Simulation summary

1. barium praseodymium technetium nitride BaPrTcN₄ [P2₁/m, No. 11]: r²SCAN electron effective mass m_n* (density of states) 2.3 m₀, electron effective density of states (Nc) at 300 K 8.5e+19 cm^-3, splitting between the lowest and second-lowest conduction bands 0.44 eV, hole mass 2.9 m₀, hole density-of-states effective mass 4.3 m₀, N_V (300 K) 2.3e+20 cm^-3
2. AcPt2Pb [Pmma]: r²SCAN Drude plasma energy ħΩ_p 3.97 eV, root-mean-square Fermi velocity 6.44 ×10⁵ m/s, resistivity–mean free path product (ρλ) 21.6 ×10⁻¹⁶ Ω m², minimum plasma frequency 2.59 eV, ω_p,max 4.89 eV, ρ_0λ along the best axis 15.5 ×10⁻¹⁶ Ω m²
3. intermetallic ZrRh₅In₄ [P4/mmm, No. 123]: r²SCAN electronic DOS at the Fermi energy 0.48 per eV per atom
4. rubidium actinium mercury selenide RbAcHgSe₃ [P2₁/m, No. 11]: r2SCAN+rVV10 occupation n_4p per Rb atom 6.0, normalized first moment of the occupied Rb 4p projected density of states about the VBM -10.44 eV, occupation n_5d per Hg atom 10, normalized first moment of the occupied Hg 5d projected density of states about the VBM -6.51 eV, occupation n_6d per Ac atom 1.8, occupation n_5f per Ac atom 0.5
5. Dy6Ni2Sn [Immm]: r²SCAN interband imaginary permittivity ε″ at 3 eV 12, interband imaginary permittivity ε″ at 5 eV 6.0
6. Na3Sr2NbSe6 [C2/m]: r2SCAN+rVV10 computed band-gap energy 0.97 eV
7. FeTi₂P₃O₁₂ [R3̄c, No. 167]: r2SCAN+U N_V (300 K) 5.3e+20 cm^-3, separation of the two highest valence bands in the VBM spin channel 0.00 eV, E_VBM − E_VBM(opposite spin) 1.65 eV
8. intermetallic PdCu₃Ga₈ [Pm3̄m, No. 221]: r²SCAN average Bader volume of Pd 20.1 Å^3, average Bader volume of Cu 14.9 Å^3, average Bader volume of Ga 16.2 Å^3
9. platinum iridium telluride PtIr₂Te₆ [C2/m, No. 12]: r2SCAN+rVV10 volume-normalised absorption cross-section of a small spherical particle in water over 400–700 nm 11 μm²/μm³, volume-normalised absorption cross-section of a small spherical particle in water over 700–1350 nm 4.6 μm²/μm³
10. Cu2MoO5 [C2/m]: r2SCAN shifted to the HSE06 gap E_onset (direct absorption, α = 1/μm) 3.19 eV, computed absorption onset relative to the band gap 0.11 eV, E_onset (direct absorption, α = 10/μm) 3.29 eV, absorption coefficient at 589 nm from direct transitions 0.00 per μm, photovoltaic efficiency limit of a 0.5 μm film from direct optical transitions 2.8 %
11. Zr6MoAg [I4/mmm]: r²SCAN orbital-resolved DOS at E_F for Zr 4d (eV⁻¹ per Zr atom) 0.95, orbital-resolved DOS at E_F for Mo 4d (eV⁻¹ per Mo atom) 0.93, orbital-resolved DOS at E_F for Ag 4d (eV⁻¹ per Ag atom) 0.080
12. cesium potassium gallium hydride Cs₂KGaH₆ [Fm3̄m, No. 225]: r²SCAN r2SCAN E_g w/o SOC 2.33 eV
13. Nb₃O₂Cl₅ [Pnnm, No. 58]: r²SCAN r2SCAN E_g w/o SOC 1.08 eV
14. potassium copper titanium telluride K₂Cu₂TiTe₄ [C222, No. 21]: HSE06 computed band-gap energy 1.35 eV
15. Ba3CrS5 [P63/mcm]: r²SCAN E_f -1.86 eV per atom
16. bismuth scandium chromium oxide Bi₃ScCr₂O₁₂ [C2/c, No. 15]: r²SCAN average volume per atom 13.8 Å³ per atom